Calculated properties

Formula, Space group, Case, Theory, Remark, Result
CuHf2Bi3, P-4m2, -, r²SCAN, -, crystallographic density Dx 12.32 g/cm³; mean NN distance 2.953 Å; lattice parameter along the a axis 4.025 Å; lattice parameter c 8.717 Å; average Bi-site bond length (first coordination sphere) 2.999 Å
tetragonal BaSnN2, #129, -, r²SCANh, -, calculated minimum vertical band gap 1.054 eV
RuO2, P42/mnm, -2.25% biaxial strain in the (001) plane, HSE, -, DOS near EF (about ±0.2 eV) 0.169 states/eV per atom; total energy per atom referenced to zero strain 16.81 meV per atom; average in-plane stress (tensile positive) -12.11 GPa
Rh5Ni, P4/mmm, at 4 GPa, MACE-MPA-0 (machine-learned potential), without LO-TO splitting, highest-frequency Γ mode without LO–TO splitting 232 cm⁻¹
rhombohedral In4BAs5, #160, -, r²SCAN, without LO-TO splitting, highest-frequency Γ mode without LO–TO splitting 613 cm⁻¹
rhombohedral LaPdNiZn, #160, -, PET-OMat-S (machine-learned potential), -, lowest q = 0 optical phonon frequency ν_opt (minus sign if imaginary) 80.16 cm⁻¹
hexagonal BaMgPH, #186, -, PET-OMat-S+D3(BJ) (machine-learned potential), -, modulus of rigidity (Hill average) 29.32 GPa; isotropic Young's modulus in the Voigt–Reuss–Hill (VRH) scheme 71.84 GPa; elastic stiffness c11 84.63 GPa; elastic stiffness c12 30.72 GPa; elastic stiffness c13 24.69 GPa; elastic stiffness c33 66.58 GPa
PbSnSSe, Cm, -, r²SCAN, -, atomic volume 27.8 Å3/atom